Within r2SCAN+rVV10, CoAuSb$_6$ (C2/m, No. 12) is found to have a ⟨q$_{Bader}$⟩(Co) of -0.19 e, a ⟨q$_{Bader}$⟩(Au) of -0.65 e and a ⟨q$_{Bader}$⟩(Sb) of 0.14 e.

Within r2SCAN+U, FeGeSbO$_6$ (P$\bar{3}$1c, No. 163) is found to have an effective mass of electrons in the (001) plane of 5.2 m_e.

UPuO4 (R-3m) was studied in r2SCAN+U, where its average volume of uranium atoms by Bader partitioning equals 14.8 Å3, its average volume of plutonium atoms by Bader partitioning equals 16.9 Å3 and its average volume of oxygen atoms by Bader partitioning equals 12.3 Å3.

C13H9BF2N2O (Cc) was studied in r2SCAN+rVV10, where its modulus of the oxygen nuclear quadrupole coupling e²Qq/h equals 8.07 MHz and its highest O NQR frequency equals 2.42 MHz.

Ti$_2$Ta$_4$W$_3$ (P$\bar{3}$m1, No. 164) was studied in r2SCAN meta-GGA, where its DOS at the Fermi level (SOC included) equals 0.90 per eV per atom and its cohesive energy per atom with spin-orbit coupling (SOC) equals 6.93 eV/atom.

FrMnP (P4/nmm, No. 129) was studied in r2SCAN+rVV10, where its formation energy per atom equals -0.64 eV/atom.

Rb2UBr6 (Fm-3m) was studied in r2SCAN+U, where its Rb 4p electron count per atom (filled states) equals 6.0, its barycentre of the filled part of the Rb 4p band referenced to the valence band edge E$_v$ equals -10.40 eV, its U 6d electron count per atom (filled states) equals 2.3, its U 5f electron count per atom (filled states) equals 2.8, its barycentre of the filled part of the U 5f band referenced to the valence band edge E$_v$ equals -0.76 eV and its Br 4p electron count per atom (filled states) equals 5.4.

Rh$_2$HfAl (P4/mmm, No. 123) was studied in r2SCAN meta-GGA, where its absorptive part of the interband relative permittivity at 3 eV equals 11 and its absorptive part of the interband relative permittivity at 5 eV equals 14.

Fe$_6$Ge$_2$N (P4/mmm, No. 123) was studied in r2SCAN meta-GGA, where its magnetic polarization J equals 0.69 T and its spin polarization at the Fermi level equals 6 %.

ScHfCu$_4$ (F$\bar{4}$3m, No. 216) was studied in r2SCAN meta-GGA, where its real permittivity ε′ at 633 nm equals -0.93 and its absorptive part ε$_2$ of the complex permittivity for 633 nm light equals 16.

CaNiPd$_2$Ga$_4$ (R$\bar{3}$m, No. 166) was studied in r2SCAN meta-GGA, where its density of states at the Fermi level equals 0.33 per eV per atom.

La2Rh3AgAs4 (P-4m2) was studied in r2SCAN meta-GGA, where its volume-normalized absorption cross section of a small nanosphere in water (400–700 nm) equals 17 μm²/μm³ and its volume-normalized absorption cross section of a small nanosphere in water (700–1350 nm) equals 7.8 μm²/μm³.

MgFeRh$_4$Ga$_2$ (P4/mmm, No. 123) was studied in r2SCAN meta-GGA, where its density of states at the Fermi level equals 0.15 per eV per atom.

Ca5AuZn2 (I4/mcm) was studied in r2SCAN meta-GGA, where its ⟨q$_{Bader}$⟩(Ca) equals 1.25 e, its ⟨q$_{Bader}$⟩(Au) equals -2.92 e and its ⟨q$_{Bader}$⟩(Zn) equals -1.66 e.

Mn$_6$O$_{11}$F (C2, No. 5) was studied in r2SCAN+U, where its B$_0$ equals 217 GPa.

Sc$_5$Ge$_2$As (I4/mcm, No. 140) was studied in r2SCAN meta-GGA, where its Sc 3d partial density of states at the Fermi level per eV per Sc atom equals 1.00, its Ge 4s partial density of states at the Fermi level per eV per Ge atom equals 0.007, its Ge 4p partial density of states at the Fermi level per eV per Ge atom equals 0.17, its As 4s partial density of states at the Fermi level per eV per As atom equals 0.006 and its As 4p partial density of states at the Fermi level per eV per As atom equals 0.044.